Calculated properties

compound	symmetry	system	method	remark	result	observed
MoO3-II	P21/m	-	HSE06@PBE	-	calculated band gap 3.35 eV	MoO3 (Pnma): band gap 2.9 eV (direct)
delta-tungsten mononitride	P-6m2	(11-20)-oriented surface, 5.7 Å thick	PET-OMAD-S (machine-learned potential)	-	surface energy 1.82 J/m²	-
chalcopyrite magnesium germanium phosphide	-	(110)-oriented surface, 6.2 Å thick	SCAN	doubtful: it includes the strain energy of another functional's geometry	surface energy 0.86 J/m²	-
orthorhombic RbCsClI	Cmm2	-	LDA	-	calculated band gap 3.38 eV	-
rhombohedral InGaAsSb	R3m	-	PBE	-	lattice constant a 4.385 Å; lattice constant c 21.68 Å	-
trigonal AlGaNAs	P3m1	-	PBE+D3(BJ)	-	density of states within about 0.4 eV of the Fermi level 0.106 states/eV per atom	-
orthorhombic Ni4GeSi	Pmn21	(100)-oriented surface, 7.5 Å thick	PBEsol	-	mean distance to the nearest neighbour 2.335 Å; distance between the film's outermost nuclei 6.178 Å; shortest distance between two atoms 2.273 Å	-
monoclinic In2CuAgPd3Ni	Pm	-	r²SCAN	-	calculated band gap 0.00 eV	-
Ti2CO	R-3m	(11-20) surface, 9.0 Å film	LDA	-	surface energy 3.13 J/m²	-
trigonal NbSiC2	P3m1	-	PBEsol	doubtful: the average over energy may be far from the value at the Fermi level itself, and can even change the other way	density of states within about 0.4 eV of the Fermi level 0.246 states/eV per atom	-
orthorhombic PtZrSi2	Pmn21	-	PET-OMat-S (machine-learned potential)	-	lowest optical phonon at the zone centre (negative if imaginary) 84.86 cm⁻¹	-
tetragonal ScLa	P4/mmm	-	LDA	-	bulk modulus 41 GPa	-
Si5CGe4	R3m	-	PET-OMAD-S (machine-learned potential)	-	lowest optical phonon at the zone centre (negative if imaginary) 55.82 cm⁻¹	-
rhombohedral Zn5SeTe4	R3m	(11-20)-oriented surface, 4.2 Å thick	r²SCAN	-	calculated band gap 2.87 eV	-
rhombohedral Ga4InAs5	R3m	-	PET-OMat-S (machine-learned potential)	-	bulk modulus 56 GPa	-
auricupride (Cu3Au)	-	(111)-oriented surface, 4.4 Å thick	MACE-MPA-0 (machine-learned potential)	-	surface energy 0.98 J/m²	-
orthorhombic Ti2N2O	Cmc21	(010)-oriented surface, 6.0 Å thick	WC	-	ionization energy 4.61 eV	-
L12 trinickel aluminide	-	(111)-oriented surface, 8.1 Å thick	optB88-vdW	-	density of states within about 0.2 eV of the Fermi level 1.014 states/eV per atom; spin polarisation near the Fermi level -35.60 %; largest spin moment on one atom 0.246 μB	-
orthorhombic SnGeCSi5	Amm2	-	r²SCAN	doubtful: it includes the strain energy of another functional's geometry	energy of mixing from SnGe2Si5 and SnC2Si5 in the Amm2 structure 211.9 meV/atom	-
orthorhombic hafnium titanate	Pmma	-	PBE	-	volume 12.9 Å³ per atom	-
cubic TlAlTi6N2	Fm-3m	neutral Al-site vacancy, 40 atoms per supercell	LDA	doubtful: the average over energy may be far from the value at the Fermi level itself, and can even change the other way	density of states within about 0.4 eV of the Fermi level 0.949 states/eV per atom	-
tetragonal WSi2	I4/mmm	(110) surface, 9.1 Å film	LDA	doubtful: it includes the strain energy of another functional's geometry	surface energy 2.71 J/m²	-
rhombohedral HfCdCl6	R-3m	-	HSE06@PBE	-	calculated band gap 5.42 eV	-
BaSnP2O8	C2/m	neutral O interstitial, 36-atom cell, from the pure elements	PBE	-	formation energy 1.79 eV	-
B19 PtTi	-	(100)-oriented surface, 11.4 Å thick	PBEsol	-	density of states within about 0.2 eV of the Fermi level 1.000 states/eV per atom	-
rhombohedral iron(III) oxide	R-3c	(0001)-oriented surface, 8.8 Å thick	PBEsol	-	density of states within about 0.2 eV of the Fermi level 0.780 states/eV per atom; spin polarisation near the Fermi level -93.59 %; largest spin moment on one atom 3.422 μB	-
rhombohedral GeSb2Se4	R3m	-	rev-vdW-DF2	-	lattice constant a 4.022 Å; lattice constant c 38.97 Å; density 5.768 g/cm³; mean distance to the nearest neighbour 2.793 Å; mean spacing of the layers 12.99 Å	-
monoclinic Zn2Ba3As4	C2/m	(010)-oriented surface, 6.8 Å thick	PBE+D3(BJ)	-	calculated band gap 0.00 eV	-
L10 NiCu	-	-	MEAM (force field)	-	volume 11.4 Å³ per atom	-
ZrVC2	P4/mmm	-	r²SCAN	-	density of states within about 0.4 eV of the Fermi level 0.419 states/eV per atom	-
InB2Sb3	Imm2	(100) surface, 5.9 Å film	PBE	-	surface energy 0.55 J/m²	-
monoclinic HfSn2GeN4	Cm	Sb substituting for Ge, 1-in-4 replacement	PBE	-	lattice constant a 9.652 Å; lattice constant b 5.931 Å; lattice constant c 5.419 Å; mean distance from the doped site to its 4 nearest neighbours 2.130 Å; change in volume per atom 2.881 %	-